DFT results

scalar-relativistic r²SCAN predicts that a single gas-phase pair of neutral H and Sr atoms (most stable electronic state found within the spin-unrestricted approach) has a net number of unpaired spins (1.4 Å apart) of 1, a net number of unpaired spins (1.5 Å apart) of 1 and a net number of unpaired spins (1.6 Å apart) of 1.

scalar-relativistic LDA predicts that an isolated pair of neutral Ne and P atoms (lowest electronic state found, spin-unrestricted) (remark: unlike r2SCAN's) has a net number of unpaired spins (1.8 Å apart) of 1.

scalar-relativistic Hartree-Fock predicts that a single gas-phase pair of neutral Zn and Sb atoms (most stable electronic state found within the spin-unrestricted approach) (remark: unlike r2SCAN's) has a net number of unpaired spins (0.3 Å apart) of 3, a net number of unpaired spins (0.35 Å apart) of 3, a net number of unpaired spins (2 Å apart) of 3 and a net number of unpaired spins (2.2 Å apart) of 3.

scalar-relativistic CCSD(T) predicts that a single gas-phase pair of neutral Si and Mn atoms (most stable electronic state found within the spin-unrestricted approach) (remark: unlike r2SCAN's) has a net number of unpaired spins (1 Å apart) of 1.

scalar-relativistic r²SCAN gives an isolated pair of neutral O and Zn atoms (lowest electronic state found, spin-unrestricted) a net number of unpaired spins (0.125 Å apart) of 0.00, a net number of unpaired spins (0.15 Å apart) of 0.00, a net number of unpaired spins (0.2 Å apart) of 0.00, a net number of unpaired spins (0.25 Å apart) of 0.00, a net number of unpaired spins (0.3 Å apart) of 0.00 and a net number of unpaired spins (0.35 Å apart) of 0.00.

scalar-relativistic r²SCAN gives an isolated pair of neutral Ar and Ca atoms (lowest electronic state found, spin-unrestricted) a net number of unpaired spins (1.5 Å apart) of 0.00, a net number of unpaired spins (1.6 Å apart) of 0.00, a net number of unpaired spins (1.8 Å apart) of 0.00, a net number of unpaired spins (2 Å apart) of 0.00, a net number of unpaired spins (2.2 Å apart) of 0.00 and a net number of unpaired spins (2.4 Å apart) of 0.00.

scalar-relativistic r²SCAN predicts that a single gas-phase pair of neutral P and Pb atoms (most stable electronic state found within the spin-unrestricted approach) has a net number of unpaired spins (0.3 Å apart) of 3, a net number of unpaired spins (0.35 Å apart) of 3, a net number of unpaired spins (0.4 Å apart) of 3, a net number of unpaired spins (0.45 Å apart) of 3, a net number of unpaired spins (0.5 Å apart) of 3 and a net number of unpaired spins (0.6 Å apart) of 1.

scalar-relativistic ωB97M-V predicts that a single gas-phase pair of neutral Ne and Sc atoms (most stable electronic state found within the spin-unrestricted approach) (remark: unlike r2SCAN's) has a net number of unpaired spins (0.8 Å apart) of 1.